First-principles data

(100) PdSSe surface (Pca2_1, #29), t_film = 11.4 Å / PBEsol / mean nearest-neighbour distance 2.271 Å / vertical distance between the film's topmost and bottommost nuclei 9.667 Å / shortest interatomic distance d_min 2.212 Å
scandium indium nitride (Sc2InN3) (P-3m1, #164), (10-10) surface, t_film = 8.4 Å / r2SCAN / mean nearest-neighbour distance 2.085 Å / vertical distance between the film's topmost and bottommost nuclei 7.251 Å / shortest interatomic distance d_min 1.997 Å
pyrite-type PtBi2 (Pa-3), (001) surface, 10.1 Å film / PBEsol / mean nearest-neighbour distance 2.723 Å / vertical distance between the film's topmost and bottommost nuclei 8.189 Å / shortest interatomic distance d_min 2.710 Å
silver oxide (AgO) (P4_2/mmc, #131), (101) surface, t_film = 11.1 Å / PBEsol / mean nearest-neighbour distance 2.065 Å / vertical distance between the film's topmost and bottommost nuclei 9.369 Å / shortest interatomic distance d_min 2.034 Å
(010) CO4Si surface (Cc, #9), t_film = 7.8 Å / PBE / mean nearest-neighbour distance 1.408 Å / vertical distance between the film's topmost and bottommost nuclei 7.165 Å / shortest interatomic distance d_min 1.188 Å
potassium nickel selenide (KNi2Se2) (I4/mmm, #139), (100) surface, t_film = 3.9 Å / PBEsol / mean nearest-neighbour distance 2.442 Å / vertical distance between the film's topmost and bottommost nuclei 3.032 Å / shortest interatomic distance d_min 2.224 Å
copper oxide (CuO) (P4_2/mmc, #131), (101) surface, t_film = 5.1 Å / PBE / mean nearest-neighbour distance 1.856 Å / vertical distance between the film's topmost and bottommost nuclei 3.557 Å / shortest interatomic distance d_min 1.829 Å
(11-20) C2SiTi surface (R3m, #160), t_film = 6.3 Å / PBEsol / mean nearest-neighbour distance 1.876 Å / vertical distance between the film's topmost and bottommost nuclei 4.984 Å / shortest interatomic distance d_min 1.810 Å